Cr₄AuGaC₂ (chromium gold gallium carbide) [P6̄m2]; DFT-r2SCAN; universal anisotropy index 0.06
AlGaN₂ (010) [Pmc2₁] [wurtzite (10-10)]/lead selenide (100) [Fm3̄m]; r2SCAN+rVV10 with HSE06 band edges (remark: this method missed its lab check); conduction offset (film less substrate) 2.49 eV
As₂O₆S [P2₁2₁2], point defect Cr(As), growth conditions giving the lowest defect formation energy; r2SCAN+rVV10 with HSE06 band edges; formation energy with Fermi level at valence band top (charge +2) 0.93 eV
C₂CsK₂O₆ [C2/m]; DFT-r2SCAN; Curie temperature 23 K; mean field temperature 146 K; Curie Weiss temperature 146 K; magnon bandwidth 672 meV; spin wave stiffness 108 meV Å²; exchange stiffness 0.21 pJ/m
VCoPd [C2/m]; r2SCAN+SOC; magnetic anisotropy constant 0.54 MJ/m³; magnetic anisotropy energy 0.13 meV per magnetic atom
GaPSb (Sb content 75%)–indium phosphide heterointerface on InAs₀.₅₆₂₅P₀.₄₃₇₅(001); HSE06+SOC (remark: the electron barrier from the first layer into the second and hole barrier from the first layer into the second missed their lab checks); electron barrier from the first layer into the second -0.316 eV
AsHg₂O₇V [Cm]; DFT-r2SCAN; field gradient Vzz (Hg) 17.4 ×10²¹ V/m²; field gradient's asymmetry (Hg) 0.39; quadrupole coupling size (Hg) 163 MHz; highest NQR line (Hg) 83.5 MHz
Co₅Ir intermetallic [C2/m], 193Ir Mössbauer parameters; DFT-r2SCAN; quadrupole splitting (Ir) 0.73 mm/s; field gradient Vzz (Ir) 4.25 ×10²¹ V/m²; field gradient's asymmetry (Ir) 0.83
Sm2Be2GeO7 [P-421m]; DFT-r2SCAN (remark: signs depend on the cell's orientation); Pockels coefficient (r63) -0.11 pm/V; Pockels coefficient (r41) -0.05 pm/V
SrLa2Ta2N6 [I4/mmm]; GW (G0W0 from r2SCAN); calculated band gap 0.7 eV
BaAuBi intermetallic [I4₁md]; r2SCAN+rVV10; quadrupole coupling size (Au) 513 MHz; highest NQR line (Au) 256 MHz
GaNaPo₂ [I4/mcm]; r2SCAN+rVV10; quadrupole coupling size (Ga) 1.22 MHz; highest NQR line (Ga) 0.611 MHz